| Formula | Case | Functional | Remark | Total spin magnetisation in charge state -2 [μB] | Distance from the C atom to its nearest bonded neighbour, C, charge state -2 [angstrom] | IAO partial charge on C (charge state -2) [e] |
|---|---|---|---|---|---|---|
| interstitial C at the interfaces of SiO2 with both polar surfaces of 4H-SiC | depth 6.8 Å in 4H-SiC, interface 1, (0001) Si-face 4H-SiC against SiO2, 1 C + 2 Si coordinated (charge +2), 1 C + 3 Si coordinated (charge -2) | HSE06 hybrid DFT | one site in one model | 0.00 | 1.47 | -0.90 |